We ran SevenNet-0 (machine-learned potential) on VFe3Mn2Ge2N2 (Fmm2, no. 42) (remark: doubtful) and found that its ΔE_mix vs. I4/mcm Fe2MnGeN and I4/mcm V2MnGeN is -9.193 meV atom⁻¹.